Compound  Symmetry  Method  Volume [Å³ per atom]
SnGeS₃Se  No. 1  r2SCAN+D3(BJ)  26
PtNi3  P4/mmm  GGA-PBEsol  12
iron cobalt oxide Fe₂CoO₃  No. 139  PET-OMat-S (machine-learned potential)  10
VSnH  P-6m2  GGA-PBEsol  12